Crystal & Symmetry & Case & Theory & Remark & e²Qq/h (¹⁴N) [MHz] & Integrated spin magnetization in the atom's Voronoi volume [electrons] \\
\hline
h-BN & P63/mmc & Si on B's site next to a vacancy of N, at the measured lattice, charge +1, spin 1/2, about C2 symmetry, nucleus: N with 2 B at 1.44 to 1.47 Å and 1 Si at 1.71 Å, 2.83 Å from the atom with the most spin, mean of 2 alike & r²SCAN on HSE06 geometries & - & 0.60 & 0.024 \\
aluminum nitride (AlN) & - & Ca–Mg complex (Ca_Al–Mg_Al), charge +1, spin 3/2, about Cs symmetry, nucleus: N with 3 Al at 1.90 to 1.95 Å and 1 Ca at 2.23 Å, 3.76 Å from the atom with the most spin, mean of 2 alike & r²SCAN on HSE06 geometries & a state with opposed spins is lower; the ground state is unsure & 4.65 & 0.680 \\